Computed values

| Formula | Space group | Case | Method | Remark | Isotropic ¹⁰⁷Ag hf constant [MHz] | ¹⁰⁷Ag dipolar hyperfine coupling T (A∥ = a_iso + 2T) [MHz] |
|---|---|---|---|---|---|---|
| ZnO | - | complex formed by zinc-site silver and oxygen-site nitrogen, charge -1, spin 1/2, about C3v symmetry, nucleus: Ag with 1 N at 2.14 Å and 3 O at 2.25 to 2.26 Å, part of the defect, 2.14 Å from the atom with the most spin | PBEsol on HSE06 geometries | transition-metal guests' couplings missed their lab check; the orbital term is left out, and may be large | -30.3 | -24.1 |
| 4H-SiC | P6_3mc, #186 | silver interstitial, 4H polytype, charge 0, spin 1/2, about Cs symmetry, nucleus: Ag with 5 C at 2.00 to 2.44 Å and 5 Si at 2.15 to 2.46 Å, part of the defect, 2.15 Å from the atom with the most spin | HSE06 | transition-metal guests' couplings missed their lab check; this charge is never the stable one | 9.22 | -3.61 |